The reaction Ru(tmm)(CO)3 → Ru(tmm)(CO)2* + CO* (Ru(tmm)(CO)3 = tricarbonyl(trimethylenemethane)ruthenium) at a full inhibitor layer of butylsilane (bound by SiH3(nBu) → SiC4H11* + ½ H2; 5.6 per nm²) on bare TiN(100) (1.78 nm² cell, gas at 10 Pa) was studied in transition-state theory on rev-vdW-DF2//r²SCAN+rVV10 (remark: not checked against measurements; from a constrained structure, not a true saddle; its electronic state is in doubt; with estimated vibrations), where its Arrhenius activation energy of the reaction from the adsorbed state (250 °C) equals 5.78 eV and its log10 of the rate constant of the reaction from the adsorbed state in s⁻¹ (250 °C) equals -44.4.
Within transition-state theory on optB88-vdW//r²SCAN+rVV10, the reaction CoCp(CO)2 → C7H4CoO2* + H* (by C-H scission; CoCp(CO)2 = dicarbonyl(cyclopentadienyl)cobalt) on bare Co(0001) (0.84 nm² cell, gas at 10 Pa) (remark: r2SCAN+rVV10 missed its lab check on sticking probabilities; with estimated vibrations) is found to have a Arrhenius activation energy of the reaction from the adsorbed state (250 °C) of 0.84 eV, a log10 of the rate constant of the reaction from the adsorbed state in s⁻¹ (250 °C) of 5.2 and a log10 of the reaction probability per collision (250 °C) of 0.0.
The reaction Cu(dmap)2 → C10H23CuN2O2* + H* (by C-H scission; Cu(dmap)2 = bis(1-dimethylamino-2-propoxo)copper) on clean (0001) facet of Ru (1.57 nm² cell, gas at 10 Pa) was studied in transition-state theory on r²SCAN+rVV10 (remark: this method missed its lab check on sticking probabilities; other bonds change too; the adsorbed molecule has a nearly broken bond), where its Arrhenius activation energy of the reaction from the adsorbed state (250 °C) equals 0.56 eV, its log10 of the prefactor of the reaction from the adsorbed state in s⁻¹ (250 °C) equals 12.5 and its log10 of the rate constant of the reaction from the adsorbed state in s⁻¹ (250 °C) equals 7.1.
Within transition-state theory on r²SCAN+rVV10, the reaction [C4H9S]* + HfCl4 → Cl* + [C4H9S]HfCl3 at a full inhibitor layer of butanethiol (bound by BuSH → C4H9S* + H*; 3.6 per nm²), less one molecule per cell, on bare CoSi2(111), ending in a Si-Co-Si trilayer (1.10 nm² cell, gas at 10 Pa) (remark: not checked against measurements; with estimated vibrations) is found to have a Arrhenius activation energy of the reaction from the adsorbed state (250 °C) of 0.36 eV, a log10 of the prefactor of the reaction from the adsorbed state in s⁻¹ (250 °C) of 12.6, a log10 of the rate constant of the reaction from the adsorbed state in s⁻¹ (250 °C) of 9.2, a log10 of the reverse rate constant in s⁻¹ (250 °C) of 11.7, a Arrhenius activation energy of desorption of the gaseous product (250 °C) of 1.54 eV and a log10 of the prefactor of desorption of the gaseous product in s⁻¹ (250 °C) of 19.0.
Within transition-state theory on r²SCAN+rVV10, the reaction [C4H9S]* + CoCp(CO)2 → C5H5* + [C4H9S]Co(CO)2 (CoCp(CO)2 = dicarbonyl(cyclopentadienyl)cobalt) at a full inhibitor layer of butanethiol (bound by BuSH → C4H9S* + ½ H2; 6.1 per nm²) on clean (111) facet of Cu (1.48 nm² cell, gas at 10 Pa) (remark: not checked against measurements; an inhibitor lifts off the surface, over an unknown barrier; from a constrained structure, not a true saddle; its electronic state is in doubt; with estimated vibrations) is found to have a Arrhenius activation energy of the reaction from the adsorbed state (250 °C) of 3.57 eV, a log10 of the prefactor of the reaction from the adsorbed state in s⁻¹ (250 °C) of 12.6, a log10 of the rate constant of the reaction from the adsorbed state in s⁻¹ (250 °C) of -21.8 and a log10 of the reaction probability per collision (250 °C) of -36.5.
Within transition-state theory on rev-vdW-DF2//r²SCAN+rVV10, the reaction [C7H17NO2Si]H* + Hf(NMe2)4 → [C7H17NO2Si]Hf(NMe2)3* + HNMe2 (Hf(NMe2)4 = tetrakis(dimethylamido)hafnium) at a full inhibitor layer of (3-aminopropyl)triethoxysilane (bound by APTES → SiC7H18NO2* + C2H5O*; 1.3 per nm²) on bare W(110) (1.48 nm² cell, gas at 10 Pa) (remark: not checked against measurements; its electronic state is in doubt; the reference layer relaxed to a lower form; with estimated vibrations) is found to have a Arrhenius activation energy of the reaction from the adsorbed state (250 °C) of 0.69 eV and a log10 of the rate constant of the reaction from the adsorbed state in s⁻¹ (250 °C) of 1.9.
The reaction C4H10O3P* + H2 → BuPO3H2 + H* at a full inhibitor layer of butylphosphonic acid (bound by BuPO3H2 + H* → PC4H10O3* + H2; 5.1 per nm²) on 2×1-reconstructed Si(100) with both atoms of each dimer terminated by one H apiece (1.18 nm² cell, gas at 10 Pa) was studied in transition-state theory on HSE06-D3(BJ)//r²SCAN+rVV10 (remark: r2SCAN+rVV10 missed its lab check on layers' densities and losses; an upper limit; from a constrained structure, not a true saddle; with estimated vibrations), where its Arrhenius activation energy of the reaction from the adsorbed state (250 °C) equals 2.75 eV, its log10 of the rate constant of the reaction from the adsorbed state in s⁻¹ (250 °C) equals -15.5 and its log10 of the reaction probability per collision (250 °C) equals -27.8.
The reaction Ru(EtCp)* + H2 → RuH(EtCp)* + H* (with that H on an atom that held the fragment) on amorphous WO3 with 4.1 OH per nm² (a model of tungsten's native oxide), carrying the product of O-H* + Ru(EtCp)(NC4H4) → O-Ru(EtCp)* + pyrrole (1.46 nm² cell, gas at 10 Pa) was studied in transition-state theory on optB88-vdW//r²SCAN+rVV10 (remark: not checked against measurements; includes a rearrangement of the surface; one patch of a glass that a learned potential made; the reference surface relaxed to a lower form), where its Arrhenius activation energy of the reaction from the adsorbed state (250 °C) equals 1.28 eV, its log10 of the rate constant of the reaction from the adsorbed state in s⁻¹ (250 °C) equals 0.8 and its log10 of the forward rate per site in s⁻¹, ignoring the reverse reaction (250 °C) equals -6.5.
The reaction HfCl4 → HfCl3* + Cl* at a full inhibitor layer of benzotriazole (bound by benzotriazole + OH* → C6H4N3* + H2O; 4.2 per nm²), less one molecule per cell, on amorphous HfO2 with 6.7 OH/nm² (1.19 nm² cell, gas at 10 Pa) was studied in transition-state theory on HSE06-D3(BJ)//r²SCAN+rVV10 (remark: not checked against measurements; from a constrained structure, not a true saddle; one patch of a glass that a learned potential made; the top may be a constrained point on the way into the layer; with estimated vibrations), where its Arrhenius activation energy of the reaction from the adsorbed state (250 °C) equals 0.84 eV, its log10 of the rate constant of the reaction from the adsorbed state in s⁻¹ (250 °C) equals 6.3 and its log10 of the forward rate per site in s⁻¹, ignoring the reverse reaction (250 °C) equals 2.1.
The reaction Ru(tmm)(CO)3 → Ru(tmm)(CO)2* + CO (Ru(tmm)(CO)3 = tricarbonyl(trimethylenemethane)ruthenium) on hydrogen-terminated 4H-SiC(0001) surface with one H bonded to each topmost Si (0.98 nm² cell, gas at 10 Pa) was studied in transition-state theory on r²SCAN+rVV10 (remark: this method missed its lab check on sticking probabilities; on the hexagonally stacked one of this polytype's two terraces), where its Arrhenius activation energy of the reaction from the adsorbed state (250 °C) equals 1.93 eV, its log10 of the prefactor of the reaction from the adsorbed state in s⁻¹ (250 °C) equals 14.1, its log10 of the rate constant of the reaction from the adsorbed state in s⁻¹ (250 °C) equals -4.5, its log10 of the reverse rate constant in s⁻¹ (250 °C) equals 6.2 and its log10 of the reaction probability per collision (250 °C) equals -19.1.
Within transition-state theory on rev-vdW-DF2//r²SCAN+rVV10, the reaction MoO2Cl2 → MoO2Cl* + Cl* at a full inhibitor layer of butanethiol (bound by BuSH → C4H9S* + ½ H2; 5.7 per nm²), less one molecule per cell, on clean (111) facet of Ir (1.59 nm² cell, gas at 10 Pa) (remark: not checked against measurements; from a constrained structure, not a true saddle; the adsorbed precursor is ionized, so this holds only at about one per cell; the top may be a constrained point on the way into the layer; with estimated vibrations) is found to have a Arrhenius activation energy of the reaction from the adsorbed state (400 °C) of 0.61 eV, a log10 of the rate constant of the reaction from the adsorbed state in s⁻¹ (400 °C) of 7.6 and a log10 of the forward rate per site in s⁻¹, ignoring the reverse reaction (400 °C) of 0.3.
Within transition-state theory on rev-vdW-DF2//r²SCAN+rVV10, the reaction Si(nPr)(OMe)3 → C6H15O3Si* + H* (by C-H scission; Si(nPr)(OMe)3 = trimethoxy(propyl)silane) on pristine C54-TiSi2(001) (1.57 nm² cell, gas at 10 Pa) (remark: this method missed its lab check on sticking probabilities; a lower, reacted state exists; includes a rearrangement of the surface; the slab has a lower form) is found to have a Arrhenius activation energy of the reaction from the adsorbed state (250 °C) of 0.82 eV and a log10 of the rate constant of the reaction from the adsorbed state in s⁻¹ (250 °C) of 5.2.